## zinc-blende GeSi (space group F-43m), Co on Si's site, ordered model, neutral, 1 unpaired electron
HSE06 results
remark: rough, as its electronic state depends on the k-points
on-site force constant of Co (softest direction): 8.8 eV/Å²
on-site force constant of Co (intermediate direction): 8.8 eV/Å²
on-site force constant of Co (stiffest direction): 11.6 eV/Å²